Simulation summary

GaN, B dopant on a Ga site adjacent to interstitial N (B(Ga)–N(i)), charge 0, Cs symmetry, atom: the defect's N, with 1 N, 1 B and 1 Ga as neighbours | r2SCAN | on-site force constant along the stiffest axis (all other atoms fixed) 56.9 eV/Å² | on-site force constant along the intermediate principal axis (all other atoms fixed) 23.2 eV/Å² | smallest eigenvalue of the on-site force-constant matrix with all other atoms held fixed 3.76 eV/Å²
near-interface Hf-O bond (regular, non-defective) in the HfO2/Ge(001) stack, 1.8 Å into the amorphous HfO2 from interface 1, the upper (001) face of Ge against HfO2, total charge 0, reaction: among the atoms of Hf-O + HF, a step that breaks O-Hf, O-Hf, O-Hf, O-Hf, Hf-O and O-H and forms O-Hf and O-H | HISS (remark: one path at one site in one model; not checked against measurements) | formation energy of the initial state from the neutral site and gas-phase HF -1.53 eV | energy of the final state with respect to the neutral site plus free HF -2.23 eV
F-decorated O vacancy near the interface of amorphous La2O3 on amorphous SiO2, d_int = 6.1 Å (in a-La2O3, from interface #1) | r2SCAN (remark: one site in one model; a nearby site is lower; a lower state of another sort isn't counted; a lower structure may be missing; includes a wider rearrangement of the stack; not checked against measurements) | E_bind (> 0 if bound) relative to interstitial F 5.2 Å into amorphous La2O3, EF at mid-gap (a-La2O3) 0.95 eV
elementary step SiH3Cl* → SiH3* + Cl* on NiSi(111) (Ni/Si termination, CO precoverage 8.6 nm⁻²), surface cell area 1.16 nm² | harmonic transition-state theory on optB88-vdW//rev-vdW-DF2 (remark: the same calculation in rev-vdW-DF2 missed its lab check on clean surfaces' barriers; the surface itself rearranges; the layer rearranges into a higher form than its reference, and a lower one may exist; the barrier may be too high, as the path starts above the reactants' lowest state) | log10 kb (s⁻¹ per site, unit coverages) at 300 °C -8.1
single O atom inserted into amorphous Ti47N33O20, averaged over the simulated samples, no tunneling contribution | PBEsol + harmonic transition-state theory on rescaled r2SCAN geometries and vibrations (remark: not checked against measurements; the glass itself settled at a site, which makes this unsure; a cell of the glass isn't fully settled; the settled glass's own saddles weren't calculated, which makes the barrier unsure; a most stable site has a host atom moved to another place, and a lower one may have been missed; one hop may have a higher saddle; an unconverged hop may be higher; mostly host atoms move at a saddle, so the prefactor is poor; exchange with the host's own atoms wasn't searched, and may be easier; for H in metallic glasses such barriers are mostly above the measured ones; a learned potential made the glass; may be off by several orders of magnitude) | log₁₀ D (D in m²/s) at 25 °C -54.1 | log₁₀ D (D in m²/s) at 100 °C -44.6 | log₁₀ D (D in m²/s) at 400 °C -27.7
hexagonal Co in P63/mmc, C(i) migration, FM, bottleneck saddle (highest along the path) for (001) in-plane diffusion, C bonded to 6 Co | RPBE (remark: rough, from a coarse k-mesh) | relaxation volume ΔV_rel 8.2 Å3
6-layer WS2 slab with layer registry AbA BcB CaC AbA BcB AbA, anions in capitals, bottom-up stacking notation, uppercase anions | rev-vdW-DF2 (remark: not checked against measurements) | interlayer distance between the facing atomic planes of layers 1 and 2 from the bottom 3.051 angstrom | interlayer distance between the facing atomic planes of layers 2 and 3 from the bottom 3.051 angstrom | interlayer distance between the facing atomic planes of layers 3 and 4 from the bottom 3.051 angstrom | interlayer distance between the facing atomic planes of layers 4 and 5 from the bottom 3.050 angstrom | interlayer distance between the facing atomic planes of layers 5 and 6 from the bottom 3.051 angstrom
theta-Al2O3 in C2/m, Pd migration by the interstitial mechanism, path: the lowest for long-range travel along one line, charge 0 | r2SCAN (remark: not checked against measurements) | E_mig 0.29 eV | ΔVm (> 0 if the migration barrier rises under compression) -1.2 Å3 | rate of change of the diffusion barrier with equibiaxial tensile strain in the (001) plane 13 meV/% | dE_m/dε (uniaxial stress ∥ [100], tensile ε > 0) -4 meV/%
hydroxylated h-La2O3(0001) with 10.0 OH/nm², reaction O-H* + La(iPrCp)3 → O-La(iPrCp)2* + iPrCpH (first ligand exchange), 1.20 nm² surface cell | HSE06-D3(BJ)//r2SCAN+rVV10 (remark: r2SCAN+rVV10 missed its lab check on barriers; a higher saddle may lie on the way) | effective energy barrier including the desorption step (largest climb from any state to any later state) 1.33 eV
CuAu-ordered GaAlAs2, Pd dopant on an Al site (Pd(Al)), ordered phase of the alloy | HSE06 | ZPL of the conduction-band-to-defect transition (initial charge state 0) 1.04 eV | Franck–Condon shift for electron capture at charge 0 0.21 eV | avg. phonon energy (e⁻ capture at q = 0) 24 meV | lower bound to the Huang-Rhys S factor for electron capture at a centre in charge state 0 8.9 | classical activation energy for non-radiative electron capture by a centre of charge 0 0.80 eV | emission maximum assuming radiative electron capture by a center of charge 0 0.83 eV
α-quartz SiO2(0001) with 9.7 F per nm², after replacing 1.4 O per nm² by 2 F each, removal of one surface atom as SiF4(g), 1.44 nm² surface cell | rev-vdW-DF2//r2SCAN+rVV10 (remark: not checked against measurements; an upper bound) | removal energy at the easiest site found, with any ligands taken from the surface 1.69 eV
formation of the [Cr(C2H4O7P2)(H2O)4]⁻ anion by H⁺ release from aqueous [Cr(C2H5O7P2)(H2O)4], ligand, in any protonation state: 1-hydroxyethane-1,1-diphosphonate | ωB97M-V/SMD//B3LYP-D4 with 12 explicit outer waters (remark: this method missed its lab check; the method's mean absolute error on like measurements is 1.6 log units) | acid dissociation constant (pKa) at 25 °C 1.6 | standard free energy of reaction (ΔG°_r, 25 °C) 9.2 kJ mol⁻¹
InSb:Se (F-43m, N_Se = 4.5×10²⁰ cm⁻³, 3.12% of Sb sites), ordered doping with neutral centers, lattice parameters constrained to undoped r2SCAN+rVV10 values, excluding spin-orbit coupling | r2SCAN (remark: not checked against measurements; the doped cell's gap is inverted) | change in energy on doping of the lowest level arising from the conduction band edge splitting -0.173 eV | unfolding weight of the lowest-energy CBM sublevel 89 % | conduction band edge shift ΔEc on doping (second-lowest split level) 0.491 eV | spectral weight of the second-lowest sublevel of the split CBM 8 %
clean (111) surface of platinum, F atom (in FN; bonded to N) of reacted NF3 (split into FN (on Pt) and 2 × F (on Pt)), adsorbed at an areal density of 0.94/nm² | r2SCAN ΔSCF on r2SCAN+rVV10 geometries (remark: its lab check passed, but had no case like this; other products may be lower) | F 1s BE (vs. EF, one-point calibration to experiment) 684.77 eV
O₂Si-back-bonded Si dangling bond near the SiO2/Si(111) interface, 1.4 Å into the amorphous SiO2 from interface 1, total charge 0, reaction: Si• + HCl → Si-Cl + H | HISS (remark: one path at one site in one model; the released atom ends up bonded, not free; an end point may not be fully relaxed; the path dips below its start; not checked against measurements) | initial-state energy on the reaction path, measured from the bare neutral dangling bond and isolated HCl 0.54 eV
amorphous In-Zn mixed oxide with a molar In-to-Zn ratio of 1:5, Zn atom (bonded to 3 O; to 4 O without the defect; 2.32 Å from the defect) at interstitial H (charge -1; as a hydroxyl; nearest metals Zn at 2.2 Å, Zn at 2.3 Å, Zn at 2.4 Å, Zn at 2.4 Å and Zn at 2.5 Å) | HSE06 on r2SCAN geometries (remark: such values missed their lab check; a learned potential made the glass; metals trap two of the electrons, and in HSE06 such forms are almost never as stable as charge +1; includes a lasting rearrangement of the glass) | ⁶⁷Zn quadrupolar coupling constant C_Q -19.6 MHz
silicon (001) (clean, 2x1 reconstruction), band of the symmetric B-H stretch of BH2 bonded to Si and Sn (one mode per cell) at the reacting site after the step BH3(g) → BH2* + H* (at the two atoms of one dimer (bare Si and bare Sn)), cell area 2.4 nm² | r2SCAN+rVV10 (remark: not checked against measurements; the product may have lower forms) | infrared intensity I⊥ (per cell, field perpendicular to the surface plane) 18 km/mol
bare anatase TiO2(101), F atom (in C4F6; bonded to C, and to Ti of the surface; F-C 1.38 Å, F-surface Ti 2.46 Å) of reacted hexafluorobutadiene (rearranged), coverage 0.86 per nm² | PBEsol ΔSCF on r2SCAN+rVV10 geometries (remark: not checked against measurements; other products may be lower) | ΔBE F 1s vs. gaseous C4F6 reference (F bonded to C, r(F–C) 1.31 Å) -1.47 eV
HfZrO4 in Pc, Sc dopant on a Hf site adjacent to an interstitial H atom (Sc(Hf)–H(i)), M_tot = 0 μ_B at q = 0, M_tot = 1 μ_B at q = -1 | HSE06 (remark: one charge is never the lowest (negative U); from an extrapolated curve; such barriers missed their lab check, and real ones can be far lower) | height of the crossing point above the initial-state minimum in the configuration coordinate diagram, electron capture at q = 0 0.14 eV | Marcus activation energy for electron capture by the defect in charge state 0 0.16 eV
W growth on W(110) by thermal ALD with sequential exposures to WO2Cl2 and AlH3(N(CH3)3), doses: 10 Pa for 2 s then 100 Pa for 10 s, with 5 s purges | a mean-field microkinetic model on rev-vdW-DF2 (worse than guessing on published processes) (remark: this model missed its lab check; saturation is unsure, as dense layers rebuild the surface; the cycles deposit an excess of the co-reactant's metal, with solid Al2O3 favoured; the co-reactant alone keeps depositing its own metal; not yet steady) | net growth per cycle (GPC) of W at 200 °C 0.00 atoms/nm²
reaction Pt(CH3)3(Cp)* → Pt(CH3)2(Cp)* + CH3* on Si-terminated PtSi(011) (axes b < a < c) precovered with 3.8 N(CH3)2 per nm², surface cell area 1.58 nm² | RPBE//rev-vdW-DF2 | energy of the activated complex relative to the reactant in the gas phase 1.89 eV
amorphous Ga-Zn mixed oxide with a molar Ga-to-Zn ratio of 5:1, Ga atom (bonded to 4 O; 3.02 Å from the defect) at interstitial H (charge +1; as a hydroxyl; nearest metals Ga at 2.4 Å, Ga at 2.4 Å, Ga at 2.8 Å, Zn at 2.9 Å and Ga at 3.0 Å) | LAK on r2SCAN geometries (remark: such values missed their lab check; a learned potential made the glass) | ⁷¹Ga quadrupolar coupling constant C_Q -9.1 MHz
bare Rh(111), ordered monolayer of the amine C18H39N (R-NH2 → RNH2*, R = octadecyl), 4.6 molecules per nm², 2 per cell | BEEF-vdW on rev-vdW-DF2 geometries (remark: not checked against measurements) | SAM formation energy per molecule vs the unfunctionalized surface and gas-phase precursor (negative if exothermic) -1.76 eV | substrate workfunction (WF) before SAM deposition 5.36 eV
Ge4Se3S in P-1, P on S's site, an ordered alloy | r2SCAN+rVV10 | Q_Bader(P), q = -1 -0.81 e